DFT results

| crystal | symmetry | method | result |
|---|---|---|---|
| MgZn2TeO6 | C2/c | DFT-r2SCAN | single-axis rms displacement u_rms (Mg, 298 K) 0.076 Å; single-axis rms displacement u_rms (Zn, 298 K) 0.079 Å; single-axis rms displacement u_rms (Te, 298 K) 0.057 Å; single-axis rms displacement u_rms (O, 298 K) 0.080 Å |
| Cu2Mg(PO4)2 | P1 | DFT-r2SCAN | single-axis rms displacement u_rms (Cu, 298 K) 0.087 Å; single-axis rms displacement u_rms (Mg, 298 K) 0.083 Å; single-axis rms displacement u_rms (P, 298 K) 0.068 Å; single-axis rms displacement u_rms (O, 298 K) 0.087 Å |
| W3MoSe6S2 | P3m1 | r²SCAN+rVV10 | single-axis rms displacement u_rms (W, 298 K) 0.064 Å; single-axis rms displacement u_rms (Mo, 298 K) 0.065 Å; single-axis rms displacement u_rms (Se, 298 K) 0.072 Å; single-axis rms displacement u_rms (S, 298 K) 0.073 Å |
| Cu₂InBS₄ | I4̄, #82 | DFT-r2SCAN | single-axis rms displacement u_rms (Cu, 298 K) 0.118 Å; single-axis rms displacement u_rms (In, 298 K) 0.094 Å; single-axis rms displacement u_rms (B, 298 K) 0.086 Å; single-axis rms displacement u_rms (S, 298 K) 0.085 Å |
| rhombohedral NdAlO₃ | - | DFT-r2SCAN | single-axis rms displacement u_rms (Nd, 298 K) 0.063 Å; single-axis rms displacement u_rms (Al, 298 K) 0.054 Å; single-axis rms displacement u_rms (O, 298 K) 0.073 Å |
| ZrO₂ | P4₂/nmc, #137 | DFT-r2SCAN | single-axis rms displacement u_rms (Zr, 298 K) 0.066 Å; single-axis rms displacement u_rms (O, 298 K) 0.081 Å |
| Ba₂GdInSe₅ | Cmc2₁, #36 | r²SCAN+rVV10 | single-axis rms displacement u_rms (Ba, 298 K) 0.108 Å; single-axis rms displacement u_rms (Gd, 298 K) 0.098 Å; single-axis rms displacement u_rms (In, 298 K) 0.117 Å; single-axis rms displacement u_rms (Se, 298 K) 0.107 Å |
| Fr₂TlF₃ | Cmcm, #63 | DFT-r2SCAN | single-axis rms displacement u_rms (Fr, 298 K) 0.155 Å; single-axis rms displacement u_rms (Tl, 298 K) 0.151 Å; single-axis rms displacement u_rms (F, 298 K) 0.189 Å |
| Sr₂CaF₆ | Immm, #71 | DFT-r2SCAN | single-axis rms displacement u_rms (Sr, 298 K) 0.081 Å; single-axis rms displacement u_rms (Ca, 298 K) 0.085 Å; single-axis rms displacement u_rms (F, 298 K) 0.100 Å |
| La₂P₃N₇ | C2/c, #15 | DFT-r2SCAN | single-axis rms displacement u_rms (La, 298 K) 0.063 Å; single-axis rms displacement u_rms (P, 298 K) 0.053 Å; single-axis rms displacement u_rms (N, 298 K) 0.068 Å |
| wurtzite-stannite Cu₂MnSiS₄ | - | DFT-r2SCAN | single-axis rms displacement u_rms (Cu, 298 K) 0.122 Å; single-axis rms displacement u_rms (Mn, 298 K) 0.113 Å; single-axis rms displacement u_rms (Si, 298 K) 0.086 Å; single-axis rms displacement u_rms (S, 298 K) 0.095 Å |
| Sc₄Ir₇Si₆ | Im3̄m, #229 | DFT-r2SCAN | single-axis rms displacement u_rms (Sc, 298 K) 0.089 Å; single-axis rms displacement u_rms (Ir, 298 K) 0.055 Å; single-axis rms displacement u_rms (Si, 298 K) 0.065 Å |
| Nd(OH)3 | P63/m | DFT-r2SCAN | single-axis rms displacement u_rms (Nd, 298 K) 0.079 Å; single-axis rms displacement u_rms (O, 298 K) 0.102 Å; single-axis rms displacement u_rms (H, 298 K) 0.198 Å |
| MgMnF₄ | P2₁/c, #14 | r²SCAN+U | single-axis rms displacement u_rms (Mg, 298 K) 0.083 Å; single-axis rms displacement u_rms (Mn, 298 K) 0.089 Å; single-axis rms displacement u_rms (F, 298 K) 0.106 Å |
| HfCo₂Si₂ | I4/mmm, #139 | DFT-r2SCAN | single-axis rms displacement u_rms (Hf, 298 K) 0.065 Å; single-axis rms displacement u_rms (Co, 298 K) 0.057 Å; single-axis rms displacement u_rms (Si, 298 K) 0.060 Å |
| SrBi2Te4 | R-3m | r²SCAN+rVV10 | single-axis rms displacement u_rms (Sr, 298 K) 0.109 Å; single-axis rms displacement u_rms (Bi, 298 K) 0.119 Å; single-axis rms displacement u_rms (Te, 298 K) 0.109 Å |
| LaZn₅ | P6/mmm, #191 | DFT-r2SCAN | single-axis rms displacement u_rms (La, 298 K) 0.089 Å; single-axis rms displacement u_rms (Zn, 298 K) 0.102 Å |
| In₄Se₃ | Pnnm, #58 | r²SCAN+rVV10 | single-axis rms displacement u_rms (In, 298 K) 0.143 Å; single-axis rms displacement u_rms (Se, 298 K) 0.123 Å |
| MgZr4O9 | C2/m | DFT-r2SCAN | single-axis rms displacement u_rms (Mg, 298 K) 0.081 Å; single-axis rms displacement u_rms (Zr, 298 K) 0.059 Å; single-axis rms displacement u_rms (O, 298 K) 0.072 Å |
| SiSe | Cmc2₁, #36 | r²SCAN+rVV10 | single-axis rms displacement u_rms (Si, 298 K) 0.113 Å; single-axis rms displacement u_rms (Se, 298 K) 0.135 Å |
| Ag₂Cr₂TiS₆ | P3̄1m, #162 | DFT-r2SCAN | single-axis rms displacement u_rms (Ag, 298 K) 0.204 Å; single-axis rms displacement u_rms (Cr, 298 K) 0.089 Å; single-axis rms displacement u_rms (Ti, 298 K) 0.145 Å; single-axis rms displacement u_rms (S, 298 K) 0.099 Å |
| melilite-type Sr₂ZnGe₂OS₆ | - | DFT-r2SCAN | single-axis rms displacement u_rms (Sr, 298 K) 0.109 Å; single-axis rms displacement u_rms (Zn, 298 K) 0.104 Å; single-axis rms displacement u_rms (Ge, 298 K) 0.089 Å; single-axis rms displacement u_rms (O, 298 K) 0.112 Å; single-axis rms displacement u_rms (S, 298 K) 0.105 Å |
| BaTb₂NiO₅ | Immm, #71 | r²SCAN+U | single-axis rms displacement u_rms (Ba, 298 K) 0.094 Å; single-axis rms displacement u_rms (Tb, 298 K) 0.061 Å; single-axis rms displacement u_rms (Ni, 298 K) 0.074 Å; single-axis rms displacement u_rms (O, 298 K) 0.087 Å |
| tetragonal YSF | - | DFT-r2SCAN | single-axis rms displacement u_rms (Y, 298 K) 0.071 Å; single-axis rms displacement u_rms (S, 298 K) 0.074 Å; single-axis rms displacement u_rms (F, 298 K) 0.088 Å |
| KLi₂(OH)₃ | P2₁/m, #11 | r²SCAN+rVV10 | single-axis rms displacement u_rms (K, 298 K) 0.137 Å; single-axis rms displacement u_rms (Li, 298 K) 0.116 Å; single-axis rms displacement u_rms (O, 298 K) 0.120 Å; single-axis rms displacement u_rms (H, 298 K) 0.162 Å |
| VTe | P4/nmm | r²SCAN+rVV10 | single-axis rms displacement u_rms (V, 298 K) 0.100 Å; single-axis rms displacement u_rms (Te, 298 K) 0.106 Å |
| Ba₂ZnO₃ | C2/c, #15 | DFT-r2SCAN | single-axis rms displacement u_rms (Ba, 298 K) 0.092 Å; single-axis rms displacement u_rms (Zn, 298 K) 0.083 Å; single-axis rms displacement u_rms (O, 298 K) 0.105 Å |
| AgCrSnS4 | Imma | DFT-r2SCAN | single-axis rms displacement u_rms (Ag, 298 K) 0.120 Å; single-axis rms displacement u_rms (Cr, 298 K) 0.081 Å; single-axis rms displacement u_rms (Sn, 298 K) 0.090 Å; single-axis rms displacement u_rms (S, 298 K) 0.088 Å |
| Na2Y2O(BO3)2 | P21/c | DFT-r2SCAN | single-axis rms displacement u_rms (Na, 298 K) 0.121 Å; single-axis rms displacement u_rms (Y, 298 K) 0.067 Å; single-axis rms displacement u_rms (B, 298 K) 0.076 Å; single-axis rms displacement u_rms (O, 298 K) 0.091 Å |
| ordered Hf₀.₅Zr₀.₅O₂ | Cmmm, #65 | DFT-r2SCAN | single-axis rms displacement u_rms (Hf, 298 K) 0.060 Å; single-axis rms displacement u_rms (Zr, 298 K) 0.062 Å; single-axis rms displacement u_rms (O, 298 K) 0.075 Å |
| koechlinite (Bi₂MoO₆) | - | DFT-r2SCAN | single-axis rms displacement u_rms (Bi, 298 K) 0.086 Å; single-axis rms displacement u_rms (Mo, 298 K) 0.069 Å; single-axis rms displacement u_rms (O, 298 K) 0.102 Å |
| AgCu₂AsTe₄ | I4̄2m, #121 | r²SCAN+rVV10 | single-axis rms displacement u_rms (Ag, 298 K) 0.156 Å; single-axis rms displacement u_rms (Cu, 298 K) 0.147 Å; single-axis rms displacement u_rms (As, 298 K) 0.112 Å; single-axis rms displacement u_rms (Te, 298 K) 0.126 Å |